Computed values

* bixbyite indium oxide, nitrogen on the oxygen site paired with nitrogen on the oxygen site, charge +3, spin 1/2, about C1 symmetry, nucleus: In with 5 O at 2.09 to 2.20 Å and 1 N at 2.45 Å, 3.25 Å from the atom with the most spin: DD-PBE0 on HSE06 geometries (remark: the isotropic part lacks core polarization) indium-115 isotropic HFC constant 153 MHz, b(¹¹⁵In) (A∥ = a + 2b) 17.1 MHz
* InGaZnO4 (P2/m), vacancy of Zn, Ga and Zn ordered in rows, charge -1, spin 1/2, about Cs symmetry, nucleus: In with 6 O at 2.13 to 2.21 Å, 2.2 Å from the atom with the most spin: r²SCAN on HSE06 geometries (remark: this charge is never the stable one; the isotropic part lacks core polarization) indium-115 isotropic HFC constant -140 MHz, b(¹¹⁵In) (A∥ = a + 2b) -1.07 MHz